Crystal  Symmetry  System  Functional  Remark  Result
PtLa2  No. 62  -  r2SCAN  -  volume 28.9 Å³/atom
Ga5La3SiO14  No. 143  -  r2SCAN  -  energy of formation -2.81 eV/atom
MgNaSF  No. 62  -  HSE06  -  calculated band gap 4.15 eV
Ti2Tc2O11  R-3m  -  HSE06  -  calculated band gap 3.21 eV
La7Sc8ThO24  P1  -  r2SCAN  -  volume 13.7 Å³/atom
(1 1 0)-oriented VMgLiO4 surface  No. 82  -  r2SCAN  -  surface energy 0.52 J/m2
In5LiSe8  No. 111  -  r2SCAN+rVV10  -  density 5.14 g/cm³; energy above competing phases 11 meV/atom; cohesive energy 3.37 eV/atom
(0 1 0)-oriented ZnYCsTe3 surface  No. 63  -  r2SCAN+rVV10  -  semilocal ionisation energy 2.69 eV; semilocal electron affinity 1.08 eV
α-Gd2S3  -  -  r2SCAN  -  energy of formation -2.36 eV/atom
Hg2P2Se6  No. 12  -  r2SCAN+rVV10  -  calculated band gap 1.26 eV
B-V2O5  C2/c  -  r2SCAN+U  -  net moment 0.00 μB/atom
Pd2Te7  No. 148  -  r2SCAN+rVV10  -  exfoliation energy 32.9 meV/Å²; exfoliation energy without the dispersion term 15.3 meV/Å²
Nb3Hf2C2  No. 139  -  r2SCAN  -  density 10.26 g/cm³; energy above competing phases 63 meV/atom; cohesive energy 7.32 eV/atom; states at Fermi level 0.62 per eV per atom
CuZrP2  No. 129  -  r2SCAN  -  volume 15.1 Å³/atom
Ga5ZnZr2  No. 119  -  r2SCAN  -  bulk modulus 108 GPa
Ta3ScO9  No. 26  -  HSE06  -  calculated band gap with spin-orbit coupling 4.93 eV
ZrZnK2Se3S  No. 6  -  DD-r2SCANH with spin-orbit coupling  -  calculated band gap 1.69 eV
KSm63  Fm-3m  -  r2SCAN  4f levels left out  calculated band gap 0.00 eV
In2C3N6  No. 193  -  HSE06  -  calculated least direct gap 1.78 eV
(2 0 1)-oriented PtYCa surface  No. 62  -  r2SCAN  -  surface energy 0.81 J/m2
HgCdSi2As4  I-4  -  r2SCAN  -  electronic permittivity by r2SCAN 13.42
Al2GaAs3  No. 9  hydrogen interstitial (H_i)  r2SCAN+rVV10  -  binding energy of one added H atom -1.90 eV; volume that one added H atom takes up -0.4 Å³; change of the cell's net moment with one H atom added 0.00 μB
ZnBa3O4  No. 220  -  r2SCAN  -  volume 19.8 Å³/atom
HfAlKSiN4  No. 11  -  r2SCAN+rVV10  -  mean surface energy of the equilibrium shape 1.00 J/m²; share of the equilibrium shape on its main form of face 49 %; flatness of the equilibrium shape 1.57; elongation of the equilibrium shape 1.01; sphericity of the equilibrium shape 0.82; formation energy of a 5 nm particle -1.264 eV per atom
Ga2YLaCa2O8  No. 26  -  r2SCAN  -  density 5.50 g/cm³; energy above competing phases 77 meV/atom; cohesive energy 5.90 eV/atom
Al5H6C3(PO4)5  P21  -  HSE06  -  calculated least direct gap 6.51 eV; density 2.10 g/cm³; energy above competing phases 26 meV/atom
(0 0 1)-oriented FeAsO4 surface  No. 2  -  r2SCAN+U+rVV10  -  surface energy 0.50 J/m2
RbGa3O5  R-3c  (0001) surface  r2SCAN  -  surface energy 0.40 J/m2
Rh2CdSe4  No. 227  -  r2SCAN+rVV10  -  bulk modulus 96 GPa
BiBe4Cu2Ni3  No. 129  -  r2SCAN  -  largest atomic moment 0.10 μB; magnetisation 0.02 T; size of the spin polarisation at Fermi level 5 %
(0 0 1)-oriented Pb5TlCs6Br18 surface  No. 2  -  r2SCAN+rVV10  -  surface energy 0.26 J/m2
InCdSrNaS4  No. 10  -  r2SCAN+rVV10  -  calculated least direct gap 2.16 eV